Calculated properties

Al3Pt2Pr [C2/m, no. 12] was studied in r2SCAN (remark: 4f moments left out), where its total magnetic moment per atom equals 0.0 μB/atom.
Within r2SCAN, LaMg3Mn2O8 [Amm2] (remark: the magnetic order is undecided) is found to have a total magnetic moment per atom of 0.5 μB/atom.
perovskite TiGdO3 was studied in r2SCAN, where its total magnetic moment per atom equals 1.2 μB/atom. As measured, it has a saturation moment per atom of 1.16 μB (at high field, magnetization).
YNbSi [P4/nmm] was studied in r2SCAN, where its total magnetic moment per atom equals 0.2 μB/atom.
Within r²SCANh, Zn7CuY16S32 [P-43m, no. 215] (remark: the magnetic order is undecided) is found to have a total magnetic moment per atom of 0.0 μB/atom.
smirnite (Bi2O5Te) was studied in HSE06+D3, where its total magnetic moment per atom equals 0.0 μB/atom.
Within r2SCAN, Na2SnS2O8 [R-3m, no. 166] is found to have a total magnetic moment per atom of 0.0 μB/atom.
Ni3La3Sb4 [I-43d, no. 220] was studied in r2SCAN, where its total magnetic moment per atom equals 0.0 μB/atom.
Within HSE06, ScAlCO [R-3m] is found to have a total magnetic moment per atom of 0.0 μB/atom.
FeMoTa4 [Cmmm, no. 65] was studied in r2SCAN, where its total magnetic moment per atom equals 0.0 μB/atom.
Bi2GeSe4 [R3m, no. 160] was studied in r²SCAN+D4, where its total magnetic moment per atom equals 0.0 μB/atom.
Within r2SCAN, Sc7V8MoO32 [C2] (remark: the magnetic order is undecided) is found to have a total magnetic moment per atom of 0.1 μB/atom.
Within r2SCAN, Fe9Sc2Ho [R-3m, no. 166] (remark: 4f moments left out) is found to have a total magnetic moment per atom of 1.6 μB/atom.
Within r2SCAN, V5GeSi2 [Fmmm] (remark: the magnetic order is undecided) is found to have a total magnetic moment per atom of 0.0 μB/atom.
Within r2SCAN, Sc6C3Se2 [C2/m, no. 12] (remark: the magnetic order is undecided) is found to have a total magnetic moment per atom of 0.1 μB/atom.
Os5Sc2B4 [Pbam, no. 55] was studied in r2SCAN, where its total magnetic moment per atom equals 0.0 μB/atom.
Within r2SCAN, Cu3KO4 [Cmmm, no. 65] is found to have a total magnetic moment per atom of 0.0 μB/atom.
Within r2SCAN, Sc3Ge2 [P4/mbm, no. 127] (remark: the magnetic order is undecided) is found to have a total magnetic moment per atom of 0.0 μB/atom.
ZrSr2N2 [P-3m1, no. 164] was studied in vdW-DF-cx, where its total magnetic moment per atom equals 0.0 μB/atom.
Al8Ca8O19 [Cm, no. 8] was studied in HSE06, where its total magnetic moment per atom equals 0.0 μB/atom.
Within r²SCAN+rVV10, Sn3RhSr3 [C2/m, no. 12] is found to have a total magnetic moment per atom of 0.0 μB/atom.
CdCu2SiTe4 [Pmn21, no. 31] was studied in r²SCAN+rVV10, where its total magnetic moment per atom equals 0.0 μB/atom.
BiRhNa [P4/nmm, no. 129] was studied in r2SCAN, where its total magnetic moment per atom equals 0.0 μB/atom.
Within r2SCAN, TiSi2O6 [C2/c, no. 15] is found to have a total magnetic moment per atom of 0.0 μB/atom.